PET-OMat-S (machine-learned potential) run on Ru2AgCu5 [P4/mmm] finished: enthalpy of formation = 0.28 eV atom⁻¹
DFT (r2SCAN) run on Sn3SeTeS [C2] (remark: doubtful: the cell and its end members may not have kept one structure) finished: formation energy referenced to the Immm phases of Sn3SeTe2 and Sn3SeS2 = 17.76 meV per atom
DFT (PBEsol) run on SiGe2 [Imm2] finished: volume per atom = 21.8 Å³/atom
PET-OMat-S+D3(BJ) (machine-learned potential) run on SrMg5N2Sb2 [I4/mmm] (remark: doubtful: the cell and its end members may not have kept one structure) finished: formation energy referenced to the Pm-3m phases of Sr3NSb and Mg3NSb = 67.31 meV per atom
PET-OMAD-S (machine-learned potential) run on In2Ga5Sb7 [I-4m2] finished: bulk modulus B_0 = 46 GPa
r²SCAN+D3(BJ) run on WN2 [P6422] finished: enthalpy of formation = -0.28 eV atom⁻¹
DFT (r2SCAN) run on tetragonal perovskite SrRuO3 [I4/mcm], +0.5% biaxial strain in the (110) plane finished: (110) out-of-plane strain = -0.320 %
r²SCAN+rVV10 run on MnRuNiAl [F-43m] finished: total magnetic moment per atom = 1.01 Bohr magnetons per atom
DFT-LDA run on TiNi2Al3 [P-3m1] finished: volume per atom = 12.9 Å³/atom
r²SCAN-L run on MgHf2C [R3m] finished: D(E) averaged from about 0.2 eV below to about 0.2 eV above E_F = 0.628 states/eV per atom, average Fermi velocity = 3.536 10⁵ m/s
DFT (PBEsol) run on CaWO4 [P2/c], +0.8% biaxial strain in the (100) plane (remark: without LO-TO splitting) finished: ω_max(Γ) = 889 cm⁻¹ [observed: unstrained CaWO4 (scheelite, I41/a): highest zone-centre phonon 912 cm⁻¹ (single crystal, Raman, Ag mode)]
hybrid DFT (HSE06) run on Zr3Se2S [R32] finished: enthalpy of formation = -1.65 eV atom⁻¹
AM05 run on TiIn3 [I4/mmm] finished: frequency of the lowest Γ-point optical mode (negative values denote imaginary frequencies) = 88.29 cm⁻¹
DFT (r2SCAN) run on AlTaO4 [P2/c] finished: crystal density = 7.483 g/cm³, average nearest-neighbour interatomic distance = 1.898 Å, lattice parameter a = 4.525 Å, b = 5.458 Å, unit-cell parameter c = 4.887 Å, angle between the a and c axes of the conventional cell = 91.42 ° [observed: AlTaO4 (alumotantite, Pbcn): density 7.47 g/cm³]
OFR2 run on HfWRuC [P-6m2] finished: D(E) averaged from about 0.2 eV below to about 0.2 eV above E_F = 0.471 states/eV per atom
HISS+SOC run on In5GaAsPSb4 [Cm] (remark: doubtful: the gap is so narrow that the bands may be inverted) finished: harmonic average of the effective mass of holes over crystal directions = 0.064 m0
LAK run on full-Heusler TiRu2Ge, +5.4% shear strain between [110] and [001] finished: calculated bandgap = 0.00 eV
DFT (PBEsol) run on Be3Zn3S5Se [P3m1], +1% biaxial strain in the (0001) plane finished: volume per atom = 17.4 Å³/atom
DFT (r2SCAN) run on Ta5Ru [Cmmm] finished: volume per atom = 17.1 Å³/atom
hybrid DFT (HSE06) run on NiZrO3 [R-3] finished: enthalpy of formation = -2.64 eV atom⁻¹
DFT-LDA run on BaPdAlGa [R3m] (remark: doubtful: it includes the strain energy of another functional's geometry) finished: enthalpy of formation = -0.54 eV atom⁻¹
SevenNet-0 (machine-learned potential) run on Cs2Cd2F4BrCl [I4mm] finished: enthalpy of formation = -2.08 eV atom⁻¹
vdW-DF-cx run on Ga3AlN3P [P3m1] (remark: doubtful: it includes the strain energy of another functional's geometry) finished: enthalpy of formation = -0.55 eV atom⁻¹
DFT (r2SCAN) run on Li3N [Pm-3m], +2% uniaxial strain along [001], other dimensions held finished: calculated minimum direct energy gap = 1.966 eV
BEEF-vdW run on HfSnSe4 [C2/m] finished: calculated bandgap = 0.00 eV
r²SCAN+SOC run on Hf2W3 [R-3m] finished: D(E) averaged from about 0.2 eV below to about 0.2 eV above E_F = 0.888 states/eV per atom
hybrid DFT (HSE06) run on NbSnSSe3 [P3m1] (remark: doubtful: it includes the strain energy of another functional's geometry) finished: enthalpy of formation = -0.47 eV atom⁻¹
hybrid DFT (HSE06) run on Cu3Au-type PtNi3, +1.5% biaxial strain in the (001) plane finished: D(E) averaged from about 0.2 eV below to about 0.2 eV above E_F = 0.417 states/eV per atom, spin polarization around the Fermi energy = -32.96 %, largest on-site spin moment = 0.985 μ_B, energy difference ΔE with respect to the unstrained lattice = 1.714 meV per atom, direction-averaged in-plane stress σ_ip (positive for tension) = 1.792 GPa
r²SCAN-L run on CoV [Pm-3m] finished: total magnetic moment per atom = 0.98 Bohr magnetons per atom
DFT (r2SCAN) run on In2Ga2AlAs5 [I-4m2], on the lattice of In2Ga2AlSb5 (remark: without LO-TO splitting) finished: ω_max(Γ) = 289 cm⁻¹
hybrid DFT (HSE06) run on ordered Al0.75In0.25P [Cm] (remark: doubtful: it includes the strain energy of another functional's geometry) finished: formation energy referenced to the P63mc phases of InP and AlP = 16.50 meV per atom
HISS+SOC run on K2SrIn [P4/mmm] (remark: without LO-TO splitting) finished: ω_max(Γ) = 96 cm⁻¹